Computed values

| Crystal | Symmetry | Theory | Optical anisotropy Δn | Refractive index (RI) | lab value |
|---|---|---|---|---|---|
| CuZn₂AlS₄ | #121 | r2SCANh, of the electrons alone, at long wavelengths | 0.011 | 2.319 | - |
| ternary skutterudite Ge3Ir2Se3 | R-3 | r2SCAN, of the electrons alone, at long wavelengths | 0.022 | 3.684 | - |
| In₂Si₂O₇ | #12 | PBE0, of the electrons alone, at long wavelengths | 0.073 | 1.761 | - |
| Be2Ge2AsP3 | C2 | r2SCANh, of the electrons alone, at long wavelengths | 0.035 | 3.071 | - |
| MgInGaO4 | P4122 | r2SCANh, of the electrons alone, at long wavelengths | 0.001 | 1.891 | - |
| InAl₃Sb₄ | #215 | HSEsol, of the electrons alone, at long wavelengths | 0.000 | 3.265 | - |
| alumotantite (AlTaO₄) | - | r2SCANh, of the electrons alone, at long wavelengths | 0.099 | 2.072 | - |
| Zn₂VO₄ | #74 | HSE06, on the structure from r2SCAN+U, of the electrons alone, at long wavelengths | 0.221 | 2.162 | - |
| Li₂PbF₆ | #162 | PBE0, of the electrons alone, at long wavelengths | 0.007 | 1.517 | - |
| Fe₉O₁₀ | #2 | HSE06, on the structure from r2SCAN+U, of the electrons alone, at long wavelengths | 0.308 | 2.392 | - |
| CuZn2AlTe4 | I-42m | r2SCAN, of the electrons alone, at long wavelengths | 0.006 | 2.868 | - |
| MgNb2O6 | Pbcn | r2SCAN, of the electrons alone, at long wavelengths | 0.200 | 2.135 | - |
| γ-Ca₂SiO₄ | #62 | HSE06, of the electrons alone, at long wavelengths | 0.020 | 1.645 | size of the birefringence 0.012 (γ), refractive index 1.654 (γ, at 589 nm, greatest principal value) |
| AgZn₂F₅ | #63 | r2SCAN0, of the electrons alone, at long wavelengths | 0.004 | 1.532 | - |
| Ca₃AlN₃ | #14 | r2SCAN, of the electrons alone, at long wavelengths | 0.040 | 2.296 | - |
| Nb₂Sb₂₄O₄₁ | #16 | r2SCAN, of the electrons alone, at long wavelengths | 0.053 | 2.351 | - |